First-principles data

formula  space group  system  method  remark  result
Ga2SeS  -  2D slab, biaxial strain ε∥ = +2%  PBE  doubtful  ionisation energy 5.82 eV
L12 PtNi3  Pm-3m  at 2 GPa  PBEsol  -  calculated band-gap energy 0.00 eV